Simulation summary

Within DFT-HSE06, InBiSe2 in Pm is found to have a density of states within about 0.4 eV of the Fermi energy of 0.322 states/eV per atom.